r2SCAN run on HfO2 in the orthorhombic Pbcn structure with 3.12% Y and 3.12% P substitution on the cation sublattice, stress-free, one quasi-random Hf30YPO64 cell (remark: not checked against measurements) finished: shortest edge of the pseudocubic cell = 4.906 Å, middle edge of the pseudocubic cell = 5.195 Å, longest edge of the pseudocubic cell = 5.762 Å
r2SCAN+rVV10 run on scandium-doped HfO2, antipolar orthorhombic phase (Pbca), 12.5% of cation sites doped, 3.12% of oxygen sites vacant as compensation, clamped to the polar phase's (001) plane at 0% biaxial strain, in its own lowest orientation, one quasi-random Hf28Sc4O62 cell (remark: not checked against measurements) finished: shortest edge of the pseudocubic cell = 5.030 Å, middle edge of the pseudocubic cell = 5.056 Å, longest edge of the pseudocubic cell = 5.204 Å
r2SCAN+rVV10 run on antipolar orthorhombic Pbca ZrO2 with 1.56% uncompensated O vacancies on the O sites, clamped to the polar phase's (001) plane at 0% biaxial strain, in its own lowest orientation, Zr32O63 cell (remark: not checked against measurements) finished: shortest edge of the pseudocubic cell = 5.033 Å, middle edge of the pseudocubic cell = 5.061 Å, longest edge of the pseudocubic cell = 5.270 Å
r2SCAN+rVV10 run on polar o-ZrO2 with 6.25% of the cations replaced by Ga and 1.56% of the O sites left vacant as compensation, clamped to the polar phase's (111) plane at +3% biaxial strain, in its own lowest orientation, one quasi-random Zr30Ga2O63 cell (remark: not checked against measurements; the best-oriented polar phase is strongly distorted) finished: shortest edge of the pseudocubic cell = 5.107 Å, middle edge of the pseudocubic cell = 5.123 Å, longest edge of the pseudocubic cell = 5.313 Å
PBEsol run on ZrO2, tetragonal, S.G. P42/nmc, cation sites 6.25% Ba and 12.5% Ta, stress-free, one quasi-random Zr26Ta4Ba2O64 cell (remark: not checked against measurements; the tetragonal cell is distorted, and is tetragonal only on average) finished: shortest edge of the pseudocubic cell = 5.141 Å, middle edge of the pseudocubic cell = 5.172 Å, longest edge of the pseudocubic cell = 5.176 Å
LDA run on orthorhombic antipolar Hf0.5Zr0.5O2 (space group No. 61, Pbca) containing lanthanum on 12.5% and tungsten on 6.25% of its cation sites, stress-free, one quasi-random Hf13Zr13La4W2O64 cell (remark: not checked against measurements) finished: shortest edge of the pseudocubic cell = 5.048 Å, middle edge of the pseudocubic cell = 5.089 Å, longest edge of the pseudocubic cell = 5.246 Å
r2SCAN+rVV10 run on lanthanum-doped HfO2, antipolar orthorhombic phase (Pbca), 12.5% of cation sites doped, 3.12% of oxygen sites vacant as compensation, clamped to the polar phase's (001) plane at 0% biaxial strain, in its own lowest orientation, one quasi-random Hf28La4O62 cell (remark: not checked against measurements) finished: shortest edge of the pseudocubic cell = 5.094 Å, middle edge of the pseudocubic cell = 5.134 Å, longest edge of the pseudocubic cell = 5.269 Å
r2SCAN run on antipolar orthorhombic Hf0.5Zr0.5O2 (Pbca) with 3.12% N substitution on the anion sublattice and 1.56% compensating vacancies on the O sublattice, clamped to the polar phase's (111) plane at -2% biaxial strain, in its own lowest orientation, one quasi-random Hf16Zr16O61N2 cell (remark: not checked against measurements) finished: shortest edge of the pseudocubic cell = 5.014 Å, middle edge of the pseudocubic cell = 5.063 Å, longest edge of the pseudocubic cell = 5.212 Å
r2SCAN run on strontium-doped HfO2, antipolar orthorhombic phase (Pbca), 6.25% of cation sites doped, 3.12% of oxygen sites vacant as compensation, clamped to the polar phase's (001) plane at -2% biaxial strain, in its own lowest orientation, one quasi-random Hf30Sr2O62 cell (remark: not checked against measurements) finished: shortest edge of the pseudocubic cell = 4.935 Å, middle edge of the pseudocubic cell = 5.168 Å, longest edge of the pseudocubic cell = 5.262 Å
r2SCAN+rVV10 run on monoclinic (P21/c) Hf0.5Zr0.5O2 with Sc on 3.12% of the cation sites and F on 1.56% of the anion sites, stress-free, one quasi-random Zr16Hf15ScO63F cell (remark: not checked against measurements) finished: shortest edge of the pseudocubic cell = 5.113 Å, middle edge of the pseudocubic cell = 5.204 Å, longest edge of the pseudocubic cell = 5.279 Å
r2SCAN run on orthorhombic antipolar Hf0.5Zr0.5O2 (space group No. 61, Pbca) containing titanium on 12.5% of its cation sites, clamped to the polar phase's (001) plane at +2% biaxial strain, in its own lowest orientation, one quasi-random Hf14Zr14Ti4O64 cell (remark: not checked against measurements) finished: shortest edge of the pseudocubic cell = 4.901 Å, middle edge of the pseudocubic cell = 5.109 Å, longest edge of the pseudocubic cell = 5.371 Å
r2SCAN+rVV10 run on orthorhombic antipolar Hf0.5Zr0.5O2 (space group No. 61, Pbca) containing aluminum on 3.12% and phosphorus on 3.12% of its cation sites, stress-free, one quasi-random Hf15Zr15AlPO64 cell (remark: not checked against measurements) finished: shortest edge of the pseudocubic cell = 5.009 Å, middle edge of the pseudocubic cell = 5.068 Å, longest edge of the pseudocubic cell = 5.233 Å
PBEsol run on tetragonal P42/nmc ZrO2 with Sn substituting 6.25% of the cations, clamped to the polar phase's (111) plane at +2% biaxial strain, in its own lowest orientation, one quasi-random Zr30Sn2O64 cell (remark: not checked against measurements; the tetragonal cell is distorted, and is tetragonal only on average) finished: shortest edge of the pseudocubic cell = 5.102 Å, middle edge of the pseudocubic cell = 5.104 Å, longest edge of the pseudocubic cell = 5.239 Å
PBEsol run on orthorhombic antipolar ZrO2 (space group No. 61, Pbca) containing scandium on 12.5% and molybdenum on 6.25% of its cation sites, stress-free, one quasi-random Zr26Sc4Mo2O64 cell (remark: not checked against measurements) finished: shortest edge of the pseudocubic cell = 5.005 Å, middle edge of the pseudocubic cell = 5.055 Å, longest edge of the pseudocubic cell = 5.230 Å
LDA run on monoclinic P21/c HfO2 with 3.12% Mg substitution on the cation sublattice and, on the O sublattice, 1.56% charge-compensating plus 1.56% uncompensated vacancies, stress-free, one quasi-random Hf31MgO62 cell (remark: not checked against measurements) finished: shortest edge of the pseudocubic cell = 5.050 Å, middle edge of the pseudocubic cell = 5.130 Å, longest edge of the pseudocubic cell = 5.210 Å
r2SCAN run on monoclinic (P21/c) Hf0.5Zr0.5O2 with Ba on 6.25% of the cation sites and Nb on 12.5% of the cation sites, stress-free, one quasi-random Hf13Zr13Nb4Ba2O64 cell (remark: not checked against measurements; the monoclinic phase is strongly distorted) finished: shortest edge of the pseudocubic cell = 5.165 Å, middle edge of the pseudocubic cell = 5.208 Å, longest edge of the pseudocubic cell = 5.442 Å
LDA run on orthorhombic antipolar ZrO2 (space group No. 61, Pbca) containing lanthanum on 6.25% and tantalum on 6.25% of its cation sites, clamped to the polar phase's (001) plane at +2% biaxial strain, in its own lowest orientation, one quasi-random Zr28La2Ta2O64 cell (remark: not checked against measurements) finished: shortest edge of the pseudocubic cell = 4.935 Å, middle edge of the pseudocubic cell = 5.153 Å, longest edge of the pseudocubic cell = 5.335 Å
PBEsol run on HfO2, tetragonal, S.G. P42/nmc, cation sites 6.25% Sr and 12.5% Ta, stress-free, one quasi-random Hf26Ta4Sr2O64 cell (remark: not checked against measurements; the tetragonal cell is distorted, and is tetragonal only on average) finished: shortest edge of the pseudocubic cell = 5.085 Å, middle edge of the pseudocubic cell = 5.110 Å, longest edge of the pseudocubic cell = 5.131 Å
r2SCAN+rVV10 run on antipolar ZrO2, orthorhombic, SG 61 (Pbca), clamped to the polar phase's (011) plane at -3% biaxial strain, in its own lowest orientation (remark: not checked against measurements) finished: shortest edge of the pseudocubic cell = 5.047 Å, middle edge of the pseudocubic cell = 5.070 Å, longest edge of the pseudocubic cell = 5.113 Å
r2SCAN+rVV10 run on terbium-doped HfO2, antipolar orthorhombic phase (Pbca), 12.5% of cation sites doped, 3.12% of oxygen sites vacant as compensation, stress-free, one quasi-random Hf28Tb4O62 cell (remark: not checked against measurements) finished: shortest edge of the pseudocubic cell = 5.046 Å, middle edge of the pseudocubic cell = 5.114 Å, longest edge of the pseudocubic cell = 5.250 Å
LDA run on polar orthorhombic (Pca21) ZrO2 with Sc on 12.5% of the cation sites and compensating vacancies on 3.12% of the O sites, clamped to the polar phase's (001) plane at +2% biaxial strain, in its own lowest orientation, one quasi-random Zr28Sc4O62 cell (remark: not checked against measurements) finished: shortest edge of the pseudocubic cell = 4.961 Å, middle edge of the pseudocubic cell = 5.125 Å, longest edge of the pseudocubic cell = 5.251 Å